- monoclinic Au5VO4 in C2/c: r2SCAN+U mean atomic volume 16.3 Å^3/atom
- WFe2 Laves phase (20-21): DFT-r2SCAN surface energy 2.97 J/m2
- tetragonal MnTiO4 in I41md: r2SCAN+U shear modulus 120 GPa, Young's modulus 308 GPa
- rhombohedral Fe2GaVO6 in R3: r2SCAN+U compression modulus 222 GPa
- monoclinic K2ZnSb2Te5 in P21/m: HSEsol calculated band gap Eg 1.11 eV
- cubic MgFeRuSi in F-43m: DFT-r2SCAN mass density 6.76 g/cm^3, energy relative to the most stable decomposition products 248 meV atom⁻¹, E_coh 4.48 eV/atom, DOS at the Fermi level 0.43 per eV per atom
- CaTi5Ag in P21/m: DFT-r2SCAN mass density 4.68 g/cm^3, energy relative to the most stable decomposition products 109 meV atom⁻¹, E_coh 4.03 eV/atom, DOS at the Fermi level 0.78 per eV per atom
- Cr2GaGe in P4/nmm: DFT-r2SCAN mass density 6.53 g/cm^3, energy relative to the most stable decomposition products 77 meV atom⁻¹, E_coh 3.42 eV/atom, DOS at the Fermi level 0.39 per eV per atom
- Ba5GeN2 in I4/mmm: DFT-r2SCAN net spin moment 0.00 μB per atom
- monoclinic CaMg3Nb5 in C2/m: DFT-r2SCAN net spin moment 0.00 μB per atom
- orthorhombic Mo3O5 in Pmmm: r2SCAN+U mass density 6.37 g/cm^3, energy relative to the most stable decomposition products 322 meV atom⁻¹, DOS at the Fermi level 0.17 per eV per atom
- BeMnO2 in P3121: r2SCAN+U compression modulus 170 GPa